Simulation summary

Within mBEEF, Sc3S2 (R-3c) is found to have a density of states within about 0.2 eV of the Fermi level of 0.697 states/eV per atom.

Within DFT-LDA, the (0001) surface of Fe2Co3 (R-3m) (8.1 Å film) is found to have a density of states within about 0.2 eV of the Fermi level of 0.933 states/eV per atom, a spin polarisation near the Fermi level of -67.61 %, a largest spin moment on one atom of 2.608 μB, a magnetocrystalline anisotropy (positive for an easy axis) of 0.110 meV/atom and an orbital moment of the most magnetic element of 0.058 μB.

Within DFT (PBEsol), ScPdGa (P-62m) is found to have a density of states within about 0.2 eV of the Fermi level of 0.676 states/eV per atom.

A (110) film of RhPdZnGa (about 8 Å thick, with Sn for the outermost Ga) was studied in HSE06 hybrid DFT, where its density of states within about 0.2 eV of the Fermi level equals 0.219 states/eV per atom.

Y4TaN5 (I4) was studied in HSEsol, where its density of states within about 0.2 eV of the Fermi level equals 0.202 states/eV per atom.

Within BEEF-vdW, Cu2I3 (010) (Cc) (thickness t = 6.1 Å) is found to have a density of states within about 0.2 eV of the Fermi level of 1.510 states/eV per atom.

Within DFT (PBEsol), the (100) surface of Pd7Cu5 (C2/m) (7.2 Å film) (remark: doubtful: the cells may differ in a second way, such as a distortion that only some of them made, so their differences needn't come from the stated change) is found to have a density of states within about 0.2 eV of the Fermi level of 1.487 states/eV per atom.

RuCo5Al6 (010) (Cmmm) (thickness t = 6.0 Å) was studied in HSE06 hybrid DFT, where its density of states within about 0.2 eV of the Fermi level equals 0.375 states/eV per atom.

Mg3IrAu2 (110) (P4/mmm) (thickness t = 4.4 Å) was studied in r2SCAN+SOC, where its density of states within about 0.2 eV of the Fermi level equals 0.533 states/eV per atom.

Zr6GeBi2 (P-62m) was studied in DFT-LDA, where its density of states within about 0.2 eV of the Fermi level equals 0.529 states/eV per atom.

Within r2SCAN meta-GGA, W7Mo5 (100) (C2/m) (thickness t = 13.3 Å) is found to have a density of states within about 0.2 eV of the Fermi level of 0.588 states/eV per atom.

Within r2SCAN+SOC, UReB4 (010) (Cmmm) (thickness t = 13.9 Å) is found to have a density of states within about 0.2 eV of the Fermi level of 0.712 states/eV per atom.